Simulation summary

| Crystal | Space group | Theory | Result |
|---|---|---|---|
| B4MgTa | #71 | DFT-r2SCAN | number of electrons in occupied 5d states per Ta atom 3.9; occupied Ta 5d band center relative to the Fermi level -3.83 eV; number of electrons in occupied 2p states per B atom 2.7; occupied B 2p band center relative to the Fermi level -4.95 eV |
| AsAuBaSn2 | #63 | r2SCAN+rVV10 | number of electrons in occupied 5p states per Ba atom 6.0; occupied Ba 5p band center relative to the Fermi level -13.52 eV; number of electrons in occupied 5d states per Au atom 9.6; occupied Au 5d band center relative to the Fermi level -5.10 eV; number of electrons in occupied 5s states per Sn atom 1.6; occupied Sn 5s band center relative to the Fermi level -7.25 eV |
| Ag4TeSe | Amm2 | DFT-r2SCAN | number of electrons in occupied 4d states per Ag atom 9.9; occupied Ag 4d band center relative to the Fermi level -4.33 eV; number of electrons in occupied 5s states per Te atom 1.8; occupied Te 5s band center relative to the Fermi level -11.81 eV; number of electrons in occupied 5p states per Te atom 4.8; occupied Te 5p band center relative to the Fermi level -3.24 eV |
| Ni4Si2Zr3 | #189 | DFT-r2SCAN | number of electrons in occupied 4d states per Zr atom 3.2; occupied Zr 4d band center relative to the Fermi level -2.53 eV; number of electrons in occupied 3d states per Ni atom 8.8; occupied Ni 3d band center relative to the Fermi level -2.11 eV; number of electrons in occupied 3p states per Si atom 3.1; occupied Si 3p band center relative to the Fermi level -3.17 eV |